Calculations on PtSe (R3̄m, #166) with DFT (LDA) yield a mean atomic volume of 18.8 Å^3/atom.
Calculations on Cu₂P₂O₇ (copper pyrophosphate) (Cmcm, #63) with r²SCAN+rVV10 yield a density ρ of 4.01 g cm⁻³, a decomposition energy ΔEd (compound minus competing phases) of 60 meV per atom and a crystal binding energy relative to isolated atoms of 5.00 eV atom⁻¹. Measurements on Cu2P2O7 (C2/c) find a density of 4.15 g/cm³.
Calculations on GeMoSe5 (P21) with r²SCAN+rVV10 yield a calculated band-gap energy of 1.16 eV.
Calculations on Cu₂RhTiO₆ (P2₁, #4) with DFT-r2SCAN yield a net spin moment of 0.00 μB/atom.
With the RPA on a reaction (on r²SCAN's orbitals, with some energies from r²SCAN+rVV10), we obtain for NbWS4 (Pm) (remark: from its rivals) a RPA average voltage vs. Li down to 0.05 V of 1.58 V.
Calculations on Nb4Tc2O15 (C2/c) (double counting: following, bands: r2scan, kelvin: 600) with r²SCAN+DMFT at 600 K, paramagnetic yield a DMFT spectral gap in the paramagnetic state of 0.0 eV, a m*/m_DFT from DMFT of 1.36, a γ per formula unit (DMFT) of 14.7 mJ/(mol K²), a max. long-lived local moment mz (DMFT, PM phase) of 0.36 Bohr magnetons and a maximum root-mean-square z component of the instantaneous local moment in DMFT of 1.78 Bohr magnetons.
With DFT-r2SCAN, we obtain for Ti3MnFe2N (Fd-3m) a bulk modulus B of 163 GPa.
With DFT-r2SCAN, we obtain for the (11-20) surface of SbO2 (R3m) an E_surf of 0.59 J/m².
Calculations on orthorhombic calcium metagermanate perovskite with DFT-r2SCAN yield a net spin moment of 0.00 μB/atom.
Calculations on Ta₃CoB₄ (P2₁/m, #11) with DFT-r2SCAN yield a density ρ of 12.98 g cm⁻³, a decomposition energy ΔEd (compound minus competing phases) of 105 meV per atom, a crystal binding energy relative to isolated atoms of 7.32 eV atom⁻¹ and a D(EF) of 0.28 per eV per atom.
Calculations on Mg₂CdFeSb₈O₂₄ (Pmmm, #47) with r²SCAN+U yield a net spin moment of 0.00 μB/atom.
With DFT-r2SCAN, we obtain for W3C2 (P63/mmc) a formation energy from the elements of 0.04 eV atom⁻¹.